At the LAK level, ordered Mg0.25Cd0.75B2 in P6/mmm, hexagonal shows a density of states within about 0.4 eV of the Fermi level of 0.201 states/eV per atom.